formula; case; method; remark; result
AlCl3/wz-ZnO(10-10) (clean); molecular adsorption, coverage 0.75 nm⁻²; r2SCAN+rVV10; -; "net Bader charge of the adsorbate 0.27 e; adsorption-induced vacuum level shift 0.40 eV"
CHOH_ads on nickel (111); -; rev-vdW-DF2; -; "net Bader charge of the adsorbate -0.23 e; work function change upon adsorption at one adsorbate per 0.85 nm² -0.22 eV; highest harmonic vibrational frequency of the adsorbate 3499 cm^-1"
Si(100)-(2×1) with one Cl on each dimer atom and adsorbed CH3; molecular adsorption, coverage 0.85 nm⁻²; r2SCAN+rVV10; a bond of the surface opens; "net Bader charge of the adsorbate -0.63 e; adsorption-induced vacuum level shift -0.08 eV; absolute Hirshfeld spin moment of the adsorbate 0.01 Bohr magnetons"
atomic silicon adsorbed on molybdenum (110) with oxygen preadsorbed at 10.7 atoms/nm²; A = 1.12 nm²; rev-vdW-DF2; the layer has a lower arrangement that the search missed; "net Bader charge of the adsorbate -0.06 e; change in work function due to adsorption 0.12 eV; highest harmonic vibrational frequency of the adsorbate 301 cm^-1"
Ni(CH3C(O)CHC(CH2)O) adsorbed on Ni/Si-terminated NiSi(111); -; rev-vdW-DF2; -; "net Bader charge of the adsorbate -1.47 e; work function change upon adsorption at one adsorbate per 1.16 nm² -0.61 eV; highest harmonic vibrational frequency of the adsorbate 3096 cm^-1"
CH adsorbed on Ir(111) precovered with 5.8 O per nm²; 1.03 nm² cell; rev-vdW-DF2; -; "net Bader charge of the adsorbate -0.28 e; change in work function due to adsorption -0.23 eV; highest harmonic vibrational frequency of the adsorbate 3011 cm^-1"
HCl* on Cl-precovered Ru(0001), 7.9 Cl nm⁻²; A = 1.02 nm²; rev-vdW-DF2; -; "net Bader charge of the adsorbate -0.02 e; change in work function due to adsorption 0.42 eV; highest harmonic vibrational frequency of the adsorbate 2675 cm^-1"
cyclo-CH2CH2CH2CH2CH2CH adsorbed on Rh(211); -; rev-vdW-DF2; -; "net Bader charge of the adsorbate -0.10 e; work function change upon adsorption at one adsorbate per 1.07 nm² -0.60 eV; highest harmonic vibrational frequency of the adsorbate 2964 cm^-1"
adsorbed F atom on the Si-terminated tetragonal MoSi2(112) surface precovered with 7.3 Si atoms/nm²; A = 1.24 nm²; rev-vdW-DF2; "the surface itself rearranges; the layer rearranges into a lower form than its reference; the search may have missed a lower arrangement of the layer"; "net Bader charge of the adsorbate -0.87 e; change in work function due to adsorption 0.11 eV; highest harmonic vibrational frequency of the adsorbate 602 cm^-1"
Ti(CH3)Cl2 adsorbed on Si-terminated C49-TiSi2(021) (axes a < c < b); -; rev-vdW-DF2; the surface itself rearranges; "net Bader charge of the adsorbate -0.54 e; work function change upon adsorption at one adsorbate per 1.36 nm² 0.06 eV; highest harmonic vibrational frequency of the adsorbate 3014 cm^-1"
CH2 adsorbed on Cu(111); -; rev-vdW-DF2; -; "net Bader charge of the adsorbate -0.47 e; work function change upon adsorption at one adsorbate per 0.9 nm² -0.19 eV; highest harmonic vibrational frequency of the adsorbate 2954 cm^-1"
SiMe3(OMe) adsorbed on amorphous HfO2 with 6.7 OH per nm²; molecular adsorption, coverage 0.84 nm⁻²; r2SCAN+rVV10; one small patch, and a learned potential made the glass; "net Bader charge of the adsorbate 0.01 e; adsorption-induced vacuum level shift -0.38 eV"